Task: estimate the HSE06 hybrid DFT result for the (110) surface of Sc2HfIn [P4/mmm] (9.2 Å film).
Answer: electronic density of states near the Fermi level (within about 0.2 eV) 0.701 states/eV per atom

Q: What does vdW-DF3-opt1 give for the (101) surface of VWSi4 [P4/mmm] (8.8 Å film)?
A: The electronic density of states near the Fermi level (within about 0.2 eV) is 0.616 states/eV per atom.